With DFT-r2SCAN, we obtain for a neutral vacant Sc site (site 4 of 4) in orthorhombic ordered Sc0.625In0.375N in Fmm2, #42 (32-atom host supercell) a mean radial displacement of the defect's first coordination shell (positive outward) of 0.151 Å and a maximum change in position of a host atom of 0.154 Å.